First-principles data

Q: What does r2SCAN meta-GGA give for an O atom (bonded to 2 In and 1 Ga; to 2 In and 1 Zn without the defect; 2.08 Å from the defect) at an O vacancy (charge +2; the missing O was bonded to 2 In and 1 Ga; nearest metals In at 2.2 Å, Ga at 2.3 Å, Zn at 2.8 Å and In at 3.3 Å) in reduced-density amorphous InGaZnO4 (ρ = 4.75 g cm⁻³) (remark: not checked against measurements; a learned potential made the glass; includes a lasting rearrangement of the glass; without the cell's charged background, about 0.2 eV higher per unit of positive charge; with the core hole its sign may differ)?
A: The initial-state O 1s core-level binding energy shift relative to the O average in the defect-free film is 0.06 eV and the initial-state ΔBE(O 1s) vs. the same atom without the defect is 0.35 eV.

Task: estimate the r2SCAN meta-GGA result for an O atom (bonded to 4 In; 3.58 Å from the defect) at an O vacancy holding one H (charge +1; as H on metal; the missing O was bonded to 3 In; nearest metals In at 1.9 Å, In at 2.0 Å, In at 2.9 Å, In at 3.6 Å and In at 3.7 Å) in In2O3 in the amorphous state (remark: not checked against measurements; a learned potential made the glass; without the cell's charged background, about 0.2 eV higher per unit of positive charge; with the core hole its sign may differ).
Answer: initial-state O 1s core-level binding energy shift relative to the O average in the defect-free film -0.07 eV and initial-state ΔBE(O 1s) vs. the same atom without the defect -0.01 eV